r²SCAN ΔSCF on r²SCAN+rVV10 geometries run on hydroxylated wurtzite ZnO(0001) (5.6 bridging OH/nm²), C atom (in C2H7O3Sn; bonded to 3 H and O; one of 2 alike) of the adsorbed product of the step O-Sn(OMe)3* + H2O → O-Sn(OH)(OMe)2* + MeOH (earlier: Sn(OMe)4 monomer binds at O-H and loses OMe as MeOH), surface concentration Γ = 0.92 nm⁻² (remark: not checked against measurements; the slab has an unscreened polarization field; the product may have lower forms) finished: core-level C 1s binding-energy shift (relative to C bonded to 3 H and O in gaseous Sn(OMe)4) = -2.60 eV, initial-state part of the C 1s shift (relative to C bonded to 3 H and O in gaseous Sn(OMe)4) = -1.30 eV, final-state (screening) part of the C 1s shift (relative to C bonded to 3 H and O in gaseous Sn(OMe)4) = -1.30 eV
r²SCAN ΔSCF on r²SCAN+rVV10 geometries run on β-Si3N4(0001) with 6.0 OH and 6.0 NH per nm², C atom (bonded to 3 H and Al; one of 2 alike) of intact adsorbed AlMe2(OiPr), coverage 0.67 per nm² (remark: not checked against measurements; the surface is metastable, as it has a lower form) finished: C 1s core-electron binding energy shift (ΔCEBE) relative to C attached to 3 H and Al in an isolated (CH3)2AlOCH(CH3)2 molecule = -1.14 eV, initial-state part of the C 1s shift (relative to C bonded to 3 H and Al in gaseous AlMe2(OiPr)) = -0.19 eV, ΔBE_fs of C 1s referenced to C bonded to 3 H and Al in gaseous Me2Al(OiPr) = -0.95 eV
r²SCAN ΔSCF on r²SCAN+rVV10 geometries run on α-cristobalite SiO2(101) with 4.9 Q³ silanols/nm², C atom (in C5H13OSi; bonded to 3 H and C; one of 2 alike) of the adsorbed product of the step O-SiMe2(NMe2)* + iPrOH → O-SiMe2(OiPr)* + HNMe2 (earlier: SiMe2(NMe2)2 binds at O-H and loses NMe2 as HNMe2), surface concentration Γ = 0.61 nm⁻² (remark: not checked against measurements; the product may have lower forms) finished: C 1s CLS referenced to C bonded to 3 H and C in the free iPrOH molecule, mean of 2 such atoms = -0.12 eV, initial-state part of the C 1s shift (relative to C bonded to 3 H and C in gaseous iPrOH, a mean over 2 such atoms) = 0.74 eV, final-state (screening) part of the C 1s shift (relative to C bonded to 3 H and C in gaseous iPrOH, a mean over 2 such atoms) = -0.86 eV
PBEsol ΔSCF on r²SCAN+rVV10 geometries run on pristine Mo(110), C atom (in C14H20HfO; bonded to 3 C, and to Mo of the surface) of reacted Hf(MeCp)2Me(OMe) (rearranged), surface concentration Γ = 0.65 nm⁻² (remark: not checked against measurements; other products may be lower) finished: core-level C 1s binding-energy shift (relative to C bonded to 3 C and Hf in gaseous Hf(MeCp)2Me(OMe), after adding the adsorbate-free surface's work function) = -1.26 eV
PBEsol ΔSCF on r²SCAN+rVV10 geometries run on (0001)-oriented α-Al2O3 with its surface hydroxylated to 15.3 bridging OH per nm², C atom (in a molecule with no bond to the surface; bonded to H and 2 N; C-N 1.33 to 1.35 Å) of intact adsorbed 1,2,4-triazole, surface concentration Γ = 0.73 nm⁻² (remark: not checked against measurements) finished: core-level C 1s binding-energy shift (relative to C bonded to H and 2 N in gaseous triazole, 1.32 and 1.36 Å from its heavy neighbours) = -1.31 eV
r²SCAN ΔSCF on r²SCAN+rVV10 geometries run on (111) surface of iridium with 25% of its fcc hollows occupied by oxygen in a 2×2 superstructure, C atom (bonded to 3 H and N; one of 4 alike) of intact adsorbed SiH2(NMe2)2, surface concentration Γ = 0.98 nm⁻² (remark: not checked against measurements; at best metastable, as a reacted form is lower) finished: core-level C 1s binding-energy shift (relative to C bonded to 3 H and N in gaseous SiH2(NMe2)2, after adding the adsorbate-free surface's work function) = -0.28 eV, initial-state part of the C 1s shift (relative to C bonded to 3 H and N in gaseous SiH2(NMe2)2, after adding the adsorbate-free surface's work function) = 1.46 eV, final-state (screening) part of the C 1s shift (relative to C bonded to 3 H and N in gaseous SiH2(NMe2)2, after adding the adsorbate-free surface's work function) = -1.74 eV
r²SCAN ΔSCF on HSE06 geometries run on SiO2/4H-SiC structure with polar interfaces, C atom (bonded to 3 Si at 1.79 to 1.80 Å; 2.0 Å from the defect's centre; 5.9 Å into the 4H-SiC from the interface at the C face (000-1) of 4H-SiC) at a Si vacancy (charge -2; spin moment 2 μB; 3.8 Å into the 4H-SiC from the interface at the C face (000-1) of 4H-SiC) in a stack (remark: atoms' shifts narrowly missed their lab check; one small model of the interface; the mean of any spin-split line) finished: ΔEB(C 1s) relative to the mean EB inside the 4H-SiC without the defect = -2.56 eV
PBEsol ΔSCF on r²SCAN+rVV10 geometries run on bare Cu(100), C atom (in C5MoO5; bonded to O and Mo, and to Cu of the surface; one of 4 alike) of reacted Mo(CO)6 (split into C5MoO5 (on Cu) and CO (on Cu)), coverage 0.99 per nm² (remark: not checked against measurements; other products may be lower) finished: C 1s core-level shift (work function of the adsorbate-free surface added) with respect to C bound to O and Mo in gaseous molybdenum hexacarbonyl = -2.69 eV
HSE06 ΔSCF on r²SCAN+rVV10 geometries run on HfO2(-111) (monoclinic, clean surface), C atom (bonded to 3 H and Al; C-Al 1.96 Å) of intact adsorbed AlMe3, surface concentration Γ = 0.76 nm⁻² (remark: not checked against measurements) finished: C 1s CLS (reference: C bonded to 3 H and Al in TMAl gas) = -1.45 eV
RPBE ΔSCF on r²SCAN+rVV10 geometries run on pristine Ru(0001), C atom (bonded to H, 2 C and Hf; one of 6 alike) of intact adsorbed HfCp2Me2, surface concentration Γ = 0.99 nm⁻² (remark: not checked against measurements; partly dissociated, with a bond stretched by over 18%) finished: core-level C 1s binding-energy shift (relative to C bonded to H, 2 C and Hf in gaseous HfCp2Me2, after adding the adsorbate-free surface's work function) = -0.69 eV
HSE06 ΔSCF on r²SCAN+rVV10 geometries run on bare AlN(10-10), C atom (bonded to H, 2 C and N; one of 2 alike) of intact adsorbed SiH3(NiPr2), coverage 1.08 per nm² (remark: not checked against measurements; at best metastable, as a reacted form is lower) finished: core-level C 1s binding-energy shift (relative to C bonded to H, N and 2 C in gaseous SiH3(NiPr2)) = 0.06 eV
HSE06 ΔSCF on r²SCAN+rVV10 geometries run on hydroxylated anatase TiO2(001), with 4.7 terminal OH per nm², C atom (in C3H8O2Ti; bonded to 3 H and C; one of 2 alike) of the adsorbed product of the step (O)2Ti(OiPr)2* + H2O → (O)2Ti(OH)(OiPr)* + iPrOH (earlier: Ti(OiPr)4 binds at O-H and loses OiPr as iPrOH, then the grafted group loses OiPr as iPrOH to another O-H), coverage 0.78 per nm² (remark: not checked against measurements; the real surface's full reconstruction is left out; the product may have lower forms) finished: core-level C 1s binding-energy shift (relative to C bonded to 3 H and C in gaseous Ti(OiPr)4) = -0.33 eV